Calculated properties

[r²SCAN] coesite-type PON: E_ST(h⁺) = 0.56 eV, self-trapped hole level depth = 1.35 eV
[r²SCAN] stishovite (SiO₂): E_ST(h⁺) = 0.03 eV, self-trapped hole level depth = 0.91 eV